Calculations on the gas-phase dissociative electron attachment e⁻ + GeEtCl → GeCl + C2H5⁻ with B2GP-PLYP-D3(BJ)//ωB97X-D3(BJ) (remark: not checked against measurements) yield a thermochemical threshold energy at 0 K of 2.87 eV.

Calculations on the gas-phase reaction MoI4 → MoI3 + I with r²SCAN-D4//PBE0-D3(BJ) yield a bond dissociation enthalpy at 298 K of 237.3 kJ/mol.

With r2SCAN, we obtain for a Ga atom (bonded to 5 O; to 4 O without the defect; 3.85 Å from the defect) at an O vacancy (charge +2; the missing O was bonded to 2 In and 2 Zn; nearest metals Zn at 1.6 Å, Zn at 1.9 Å, In at 2.5 Å, In at 2.6 Å and Ga at 3.0 Å) in amorphous phase of InGaZnO4 (270 K/ps quench) (remark: not checked against measurements; a learned potential made the glass; includes a lasting rearrangement of the glass; without the cell's charged background, about 0.2 eV higher per unit of positive charge; with the core hole its sign may differ) an initial-state Ga 1s binding-energy shift (relative to its element's mean in the defect-free film) of 0.03 eV and an initial-state Ga 1s binding-energy shift (relative to the same atom without the defect) of -0.10 eV.

Calculations on H_i in a-In-Ga-Zn-O (In:Ga:Zn = 10:1:1) with DD-PBE0 (remark: a learned potential made the glass; not checked against measurements; some of its traps are shallow in r2SCAN, and may ionise in a larger cell) yield a standard deviation over sites of the transition level (+1/-1) of 0.26 eV and a standard deviation over sites of the transition level (+1/-1, after any downhill hop at each charge) of 0.24 eV.

Calculations on interstitial O near the Si4O5N2/Si(001) interface (1.0 Å into the Si from interface 2, bonded to 2 Si at charge 0) with r2SCAN (remark: one site in one model; shallow levels aren't counted) yield a stable charge across the gap of Si of 0.00 e.

With r²SCAN ΔSCF on r²SCAN+rVV10 geometries, we obtain for a Hf atom (bonded to 4 O, and to 3 O of the surface) of intact adsorbed Hf(OMe)4 on a-Al2O3 with OH coverage of 7.2 nm⁻² (coverage 0.90 per nm²) (remark: its lab check passed, but had no case like this; one small patch, and a learned potential made the glass; the surface is metastable, as it has a lower form; partly dissociated, with a bond stretched by over 18%; its calibration, in a metal, may not carry over; a bond of the surface opens; less sure for a transition metal in a compound) a core-level Hf 4f7/2 binding energy (from the vacuum level of the adsorbate-free surface, calibrated to one measured line) of 21.70 eV.

With r2SCAN, we obtain for interstitial N in hexagonal La2O3 in P-3m1 (in the lowest form on its migration path) (remark: not checked against measurements) a lowest principal value of the elastic dipole (positive if it expands the crystal) (charge +3, Fermi level at the valence band top) of 5.9 eV, a middle principal value of the elastic dipole (positive if it expands the crystal) (charge +3, Fermi level at the valence band top) of 5.9 eV and a highest principal value of the elastic dipole (positive if it expands the crystal) (charge +3, Fermi level at the valence band top) of 19.4 eV.

Calculations on gaseous Ru(EtCp)(CO)⁻ (triplet, anion of: carbonyl(ethylcyclopentadienyl)ruthenium) with B2GP-PLYP-D3(BJ)//ωB97X-D3(BJ) (remark: the singlet is spin-contaminated, so the true gap is probably about twice this) yield an electronic energy of the singlet relative to the triplet of 0.13 eV.